Computed values

adsorbate-free W(110) against non-crystalline Si₃N₄ with 4.3 NH₂ and 4.3 NH per square nanometre, initial uptake of tetraisopropoxohafnium after the inhibitor aniline (100 Pa; a layer with a one-molecule gap in each cell wherever it stays), precursor partial pressure 10 Pa | transition-state theory on optB88-vdW//r2SCAN+rVV10 (no better than guessing on published processes) (remark: r2SCAN+rVV10 missed its lab check on sticking probabilities; first steps on ideal surfaces, not a film's selectivity; one patch of a glass that a learned potential made; the slab has a lower form; this approach missed its lab check on selectivity; uptake on W(110) may be too high) | log10 of the uptake selectivity for W(110) over Si₃N₄ (ratio of rates) at 150 °C: 0.0 | log10 of the uptake selectivity for W(110) over Si₃N₄ (ratio of rates) at 250 °C: 0.0 | log10 of the uptake selectivity for W(110) over Si₃N₄ (ratio of rates) at 350 °C: 0.2